{"formula": "interstitial H in amorphous In2O3 (in cells of 150 atoms)", "case": "150-atom model no. 2, E_F = E_CBM, chemical potential from ½H2", "xc": "DFT-HSE06", "remark": "a learned potential made the glass; not checked against measurements", "formation energy at the most stable site (charge +1) [eV]": -1.83, "formation energy at the most stable site (charge -1, counting only the hydride at -1) [eV]": 1.18, "formation energy at the most stable site (charge -1, as a hydroxyl beside two trapped electrons) [eV]": 0.93}
{"formula": "H_i in a-In-Ga-Zn-O (In:Ga:Zn = 2:1:3)", "case": "162-atom model no. 1, E_F = E_CBM, chemical potential from ½H2", "xc": "HISS", "remark": "a learned potential made the glass; not checked against measurements; includes a lasting rearrangement of the glass", "formation energy at the most stable site (charge -1, as a hydroxyl beside two trapped electrons) [eV]": -0.08}
{"formula": "a-Ga-Zn-O (Ga:Zn = 1:2) containing an H_i defect", "case": "156-atom model no. 4, E_F = E_CBM, chemical potential from ½H2", "xc": "HSE06 (relaxed in HSE06)", "remark": "a learned potential made the glass; not checked against measurements; includes a lasting rearrangement of the glass", "formation energy at the most stable site (charge -1, as a hydroxyl beside two trapped electrons) [eV]": 0.25}
{"formula": "H_i in a-In-Ga-Zn-O (In:Ga:Zn = 1:3:2)", "case": "168-atom model no. 1, E_F = E_CBM, chemical potential from ½H2", "xc": "HISS", "remark": "a learned potential made the glass; not checked against measurements", "formation energy at the most stable site (charge -1, counting only the hydride at -1) [eV]": -0.12}
{"formula": "H interstitial in amorphous SnO2", "case": "156-atom model no. 5, E_F = E_CBM, chemical potential from ½H2", "xc": "HSE06 (relaxed in HSE06)", "remark": "a learned potential made the glass; not checked against measurements", "formation energy at the most stable site (charge +1) [eV]": -1.61, "formation energy at the most stable site (charge -1, counting only the hydride at -1) [eV]": 0.93, "formation energy at the most stable site (charge -1, as a hydroxyl beside two trapped electrons) [eV]": -0.36}
{"formula": "a-In-Ga-O (In:Ga = 1:5) containing an H_i defect", "case": "180-atom model no. 1, E_F = E_CBM, chemical potential from ½H2", "xc": "HSE06 (relaxed in HSE06)", "remark": "a learned potential made the glass; not checked against measurements; includes a lasting rearrangement of the glass", "formation energy at the most stable site (charge -1, as a hydroxyl beside two trapped electrons) [eV]": 0.33}
{"formula": "H_i in a-In-W-Zn-O (In:W:Zn = 3:1:2)", "case": "155-atom model no. 2, E_F = E_CBM, chemical potential from ½H2", "xc": "DFT-HSE06", "remark": "a learned potential made the glass; not checked against measurements", "formation energy at the most stable site (charge +1) [eV]": -0.52, "formation energy at the most stable site (charge -1, counting only the hydride at -1) [eV]": 0.03}
{"formula": "a-In-Si-O (In:Si = 5:1) containing an H_i defect", "case": "155-atom model no. 6, E_F = E_CBM, chemical potential from ½H2", "xc": "HISS", "remark": "a learned potential made the glass; not checked against measurements", "formation energy at the most stable site (charge +1) [eV]": -1.29, "formation energy at the most stable site (charge -1, counting only the hydride at -1) [eV]": 0.24}
{"formula": "H_i in a-In-Si-Zn-O (In:Si:Zn = 3:1:2)", "case": "145-atom model no. 1, E_F = E_CBM, chemical potential from ½H2", "xc": "HISS", "remark": "a learned potential made the glass; not checked against measurements; includes a lasting rearrangement of the glass", "formation energy at the most stable site (charge -1, as a hydroxyl beside two trapped electrons) [eV]": 0.09}
{"formula": "interstitial H in amorphous In-Sn oxide (In:Sn = 9:1)", "case": "153-atom sample no. 4, Fermi level at the conduction band minimum, against ½H2", "xc": "DFT-r2SCAN", "remark": "a learned potential made the glass; not checked against measurements", "formation energy at the most stable site (charge +1) [eV]": -1.55, "formation energy at the most stable site (charge -1, counting only the hydride at -1) [eV]": 1.36}
{"formula": "H_i in a-In-Ga-Zn-O (In:Ga:Zn = 5:1:6)", "case": "162-atom model no. 5, E_F = E_CBM, chemical potential from ½H2", "xc": "HISS", "remark": "a learned potential made the glass; not checked against measurements", "formation energy at the most stable site (charge -1, counting only the hydride at -1) [eV]": 0.12}
{"formula": "H_i in a-In-Ga-Zn-O (In:Ga:Zn = 2:2:1)", "case": "168-atom model no. 2, E_F = E_CBM, chemical potential from ½H2", "xc": "HSE06 (relaxed in HSE06)", "remark": "a learned potential made the glass; not checked against measurements", "formation energy at the most stable site (charge -1, counting only the hydride at -1) [eV]": 0.16}
{"formula": "missing oxygen atom in amorphous In-Ga-Zn oxide with In, Ga and Zn in the atomic ratio 10:1:1", "case": "177-atom model no. 5, E_F = E_CBM, chemical potential from ½O2", "xc": "HISS", "remark": "a learned potential made the glass; not checked against measurements", "formation energy at the most stable site (charge +2) [eV]": 1.95}